Calculated properties

We ran DFT-LDA on Fe2NiCu (Cm) and found that its density is 9.216 g/cm³, its avg. NN distance rNN is 2.418 Å, its length of lattice vector a is 9.069 Å, its unit cell dimension b is 2.418 Å, its cell length c is 4.335 Å and its β (conventional cell) is 117.5 °. We ran PET-OMat-S (machine-learned potential) on RuNiAl2 (P4/mmm) and found that its compression modulus is 170 GPa. We ran optB88-vdW on BAl3P2As2 (P3m1) (remark: without LO-TO splitting) and found that its highest optical phonon frequency at Γ is 657 1/cm. When La2AlLuO6 (P3m1) is calculated with DFT (PBE), the effective mass of electrons is 0.57 m0. When Cs2PdC2 (P-3m1) (at 0.5 GPa) is calculated with HSE06@PBE, the computed direct gap Eg,dir is 2.783 eV. When Al12Sb3PAs8 (Cm) (+1.5% biaxial strain in the (001) plane, other dimensions held) is calculated with PBE0@PBE, the computed energy band gap is 2.59 eV. We ran DFT-LDA on In3AlP4 (P-4m2) and found that its compression modulus is 75 GPa. When Ni7Al2Ge2 (P-6m2) is calculated with vdW-DF, the average DOS within approximately ±0.4 eV of the Fermi level is 0.556 states/eV per atom. We ran r2SCAN meta-GGA on AuCrTe2 (P-3m1) and found that its net magnetic moment μ is 0.00 μB/atom. We ran PBEsol0 on HfZr2TiO8 (C222) and found that its computed direct gap Eg,dir is 5.314 eV. We ran r2SCAN+D3(BJ) on AgP2SbSe6 (C2) and found that its volume per atom is 25.6 A^3/atom. We ran DFT (PBE) on Fe2Cu2InAl (P-6m2) (at 10 GPa) and found that its net magnetic moment μ is 0.70 μB/atom. When chalcopyrite copper aluminum sulfide (-1% uniaxial strain along [001]) is calculated with DFT (PBE), the strain energy is 0.373 meV/atom and the uniaxial stress (tension positive) is -0.591 GPa. We ran r2SCAN+D3(BJ) on Bi2Sb2Se3Te3 (Cm) (remark: doubtful: so small a gap may close between the k-points) and found that its computed energy band gap is 0.07 eV. We ran WC on EuBi3 (P4/mmm) (-0.75% biaxial strain in the (001) plane) and found that its average DOS within approximately ±0.4 eV of the Fermi level is 1.107 states/eV per atom and its maximum local spin moment is 6.745 Bohr magnetons. When CuBiO2 (R-3m) is calculated with WC (remark: doubtful), the average DOS within approximately ±0.2 eV of the Fermi level is 0.117 states/eV per atom.